Crystal  System  Theory  Remark  Result
bilayer of BiTeCl (Te-Bi-Cl from the bottom) in AbC BcA stacking  sites lettered from the bottom, anions in capitals  DFT-LDA  not checked against measurements  ΔE relative to AbC AbC stacking 6.29 meV per unit cell; interlayer gap Δz between the interfacial atomic planes 2.869 Å; potential step (top vacuum minus bottom vacuum) -1636.1 mV; interlayer shear mode (SM) frequency for rigid layers 13.5 cm^-1; interlayer breathing mode frequency in the rigid-layer approximation 25.0 cm^-1
a parallel bilayer of CdI2-type ZnI2 in AbC BcA stacking  sites lettered from the bottom, anions in capitals  r2SCAN+rVV10  not checked against measurements  ΔE relative to AbC AbC stacking 3.03 meV per unit cell
parallel-stacked MgCl<sub>2</sub> (top)/SnS<sub>2</sub> (bottom) bilayer in the AbC BcA configuration  sites lettered from the bottom, anions in capitals, strained to a common lattice  r2SCAN+rVV10  not checked against measurements  ΔE relative to AbC AbC stacking -0.14 meV per unit cell; interlayer gap Δz between the interfacial atomic planes 3.153 Å; potential step (top vacuum minus bottom vacuum) 78.1 mV; interlayer shear mode (SM) frequency for rigid layers 18.4 cm^-1; interlayer breathing mode frequency in the rigid-layer approximation 37.4 cm^-1; net electron gain of the top layer from the bottom layer -2.19 ×10¹² cm⁻²
parallel heterobilayer of MgBr<sub>2</sub> on ZrSe<sub>2</sub> in the AbC CaB stacking  sites lettered from the bottom, anions in capitals, strained to a common lattice  DFT-LDA  not checked against measurements  ΔE relative to AbC AbC stacking 57.24 meV per unit cell; interlayer gap Δz between the interfacial atomic planes 3.652 Å; potential step (top vacuum minus bottom vacuum) 156.4 mV